First-principles data

gas-phase oxidative addition of PH3 to Ru(CO)4 to form RuH(PH2)(CO)4 by ωB97X-D3(BJ) → Hirshfeld partial charge on Ru in the reaction product 0.20 e
gas-phase insertion reaction of SiF2 with RuCl2(CO)3 giving Ru(SiClF2)Cl(CO)3 by ωB97X-D3(BJ) → Hirshfeld partial charge on Ru in the reaction product 0.23 e, Hirshfeld partial charge on Si in the reaction product 0.33 e
gas-phase oxidative addition of CH4 to Ru(C6H6) to form RuH(C6H6)(CH3) by ωB97X-D3(BJ) → Hirshfeld partial charge on Ru in the reaction product 0.33 e
gas-phase oxidative addition Ru(Me-amd)2(CO) + Si2H6 → Ru(Me-amd)2(SiH3)2(CO), Me-amd: N,N'-dimethylacetamidinate by ωB97X-D3(BJ) (remark: a species has a lower, rearranged form; the bond is only partly broken in the product) → Hirshfeld partial charge on Ru in the reaction product 0.36 e